Computed values

Q: What does SCAN give for dolerophanite (copper oxysulfate)?
A: The formation energy is -1.14 eV per atom.
Measurements on Cu2O(SO4) (C2/m) find a formation enthalpy of -927.6 kJ/mol (298 K).

Task: estimate the rVV10 result for Cr2O3 in R-3c.
Answer: lattice constant a 4.968 Å and lattice constant c 13.851 Å
As measured, it has a = 4.973, c = 13.57 Å (eskolaite, natural mineral, about 5% V for Cr).

Task: estimate the PBE0 result for Ag2PdO2 in Immm.
Answer: computed least direct gap 2.97 eV

Q: What does r2SCAN+D3 give for CaZn2 in Imma, no. 74?
A: The isotropic shear modulus is 28.7 GPa, the isotropic Young's modulus is 73.1 GPa, the isotropic Poisson's ratio is 0.273, the elastic constant C11 is 125 GPa, the elastic constant C12 is 15.0 GPa and the elastic constant C13 is 38.2 GPa.